crystal	symmetry	system	theory	energy change ΔE for the most favourable interchange of two atoms with a machine-learned force field [eV]	energy above this structure of the most favorable alternative small-cell ordering from a machine-learned interatomic potential [meV per atom]
TaNb4Te4	I4/m	pair: Nb Ta	a learned potential	0.26	33
L12 ScAl<sub>3</sub>	Pm-3m, #221	-	a learned potential	2.71	85
cubic LiMgPdAl	F-43m, #216	pair: Al Mg	a learned potential	0.11	6